{"compound": "Mn2Au2O5", "space_group": "C2/m, No. 12", "method": "r²SCAN+U", "remark": "the magnetic order is undecided", "magnetic moment [μB per atom]": 0.69}
{"compound": "NaAgFe2S4", "space_group": "P21, No. 4", "method": "r2SCAN", "formation energy [eV per atom]": -0.66}
{"compound": "Fe4Al2O9", "space_group": "P-3c1, No. 165", "system": "(10-14) surface plane", "method": "r2SCAN", "surface energy [J/m²]": 1.52}
{"compound": "Sr2B", "space_group": "Cmcm", "method": "r2SCAN", "volume [Å³ per atom]": 39.6}
{"compound": "Zn2GaMoO5", "space_group": "R3m, No. 160", "method": "r²SCAN+U", "density [g/cm³]": 6.03, "energy above competing phases [meV/atom]": 18}
{"compound": "CaSiO2", "space_group": "P21/m, No. 11", "method": "r2SCAN", "formation energy [eV per atom]": -2.75}
{"compound": "TiNb2S4", "space_group": "Pmma, No. 51", "method": "HSE06", "computed least direct gap [eV]": 0.76}
{"compound": "Mo3PtP5", "space_group": "Pnma, No. 62", "system": "without spin polarization", "method": "r²SCAN+rVV10", "volume [Å³ per atom]": 16.0}
{"compound": "AgInS2", "space_group": "Pnma", "observed": "AgInS2 (chalcopyrite, I-42d): density = 5 g/cm³ (X-ray)", "method": "r2SCAN", "density [g/cm³]": 5.64, "energy above competing phases [meV/atom]": 42, "cohesive energy [eV/atom]": 3.33}
{"compound": "AcNiSb", "space_group": "F-43m, No. 216", "system": "(100) surface plane, without spin polarization", "method": "r2SCAN", "surface energy [J/m²]": 0.69}
{"compound": "Rb2HgSnTe4", "space_group": "I-42m, No. 121", "method": "r²SCAN+rVV10", "density [g/cm³]": 5.77, "energy above competing phases [meV/atom]": -28, "cohesive energy [eV/atom]": 2.67}
{"compound": "Fe7Co3Al10", "space_group": "P2/m, No. 10", "method": "r²SCAN+DMFT at 600 K with a fixed double counting, paramagnetic", "paramagnet's gap by DMFT [eV]": 0.0, "largest instantaneous local moment along one axis by DMFT [μB]": 1.96, "paramagnet's largest lasting local moment along one axis by DMFT [μB]": 1.33}
{"compound": "Ca5VP4", "space_group": "C2/m", "method": "r2SCAN", "formation energy [eV per atom]": -1.19}
{"compound": "ScIn5O4", "space_group": "P-3m1, No. 164", "method": "r2SCAN", "volume [Å³ per atom]": 17.8}
{"compound": "Cu5Si2S", "space_group": "P-1, No. 2", "method": "r2SCAN", "density [g/cm³]": 5.86, "energy above competing phases [meV/atom]": 53, "cohesive energy [eV/atom]": 4.12, "states at Fermi level [per eV per atom]": 0.22}
{"compound": "Al2MoSe4", "space_group": "P-1, No. 2", "method": "r²SCAN+rVV10", "volume [Å³ per atom]": 23.9}
{"compound": "LiMgMnMoO4", "space_group": "I-4m2, No. 119", "method": "r²SCAN+U", "density [g/cm³]": 5.06, "energy above competing phases [meV/atom]": 15}
{"compound": "Sr3Er2Ru12O36", "space_group": "P-3m1, No. 164", "method": "HSE06", "remark": "4f levels left out", "computed band gap [eV]": 2.22}
{"compound": "La2TbTiO6", "space_group": "P21/m, No. 11", "method": "r²SCAN+U", "remark": "4f moments left out", "magnetic moment [μB per atom]": 0.00}
{"compound": "Hf8C2N3", "space_group": "C2/m, No. 12", "system": "(001) surface plane", "method": "r2SCAN", "surface energy [J/m²]": 2.33}
{"compound": "TiW2O7", "space_group": "P21/c", "method": "r²SCAN+U+rVV10", "remark": "the magnetic order is undecided", "magnetic moment [μB per atom]": 0.20}
{"compound": "BaTiP2", "space_group": "C2/m, No. 12", "method": "r2SCAN", "formation energy [eV per atom]": -1.04}
{"compound": "CrHfTiO7", "space_group": "P-3, No. 147", "method": "r²SCAN+rVV10", "density [g/cm³]": 5.09, "energy above competing phases [meV/atom]": 122, "cohesive energy [eV/atom]": 6.26}
{"compound": "Nb3CrMn2AlSi2", "space_group": "Amm2, No. 38", "method": "r2SCAN", "shear modulus [GPa]": 89, "Young's modulus [GPa]": 223}